Calculated properties

At the HSE06 level, ZnN6 in C2 (-3% biaxial strain in the (001) plane, other dimensions held) shows a theoretical band gap of 5.0 eV.